DFT results

| Compound | Symmetry | Case | Method | Result |
|---|---|---|---|---|
| AgMnIn4S8 | R3m | - | r2SCAN meta-GGA | rms atomic displacement of silver per Cartesian direction at 298 K 0.135 Å; rms atomic displacement of manganese per Cartesian direction at 298 K 0.107 Å; rms atomic displacement of indium per Cartesian direction at 298 K 0.112 Å; rms atomic displacement of sulfur per Cartesian direction at 298 K 0.107 Å |
| cubic Sc$_2$O$_3$ | - | (V$_{\mathrm{O}}$ + V$_{\mathrm{O}}$) complex | r2SCAN meta-GGA | lowest obtained energy ΔE$_{min}$ at 3.63 Å defect spacing and charge +4, measured from the closest-pair configuration 0.12 eV; lowest obtained energy ΔE$_{min}$ at 5.55 Å defect spacing and charge +4, measured from the closest-pair configuration -0.21 eV; lowest obtained energy ΔE$_{min}$ at 5.95 Å defect spacing and charge +4, measured from the closest-pair configuration -0.34 eV |
| PdAuZnAl | P4mm | - | r2SCAN meta-GGA | Au quadrupolar coupling constant C$_Q$ (absolute value) 68.7 MHz; max. NQR freq. (Au) 34.3 MHz |
| Rb2MoO3(SeO3) | Pnma | at 300 K | r2SCAN meta-GGA | median phonon scattering time for heat-carrying modes in the direction of poorest heat conduction 5.3 ps |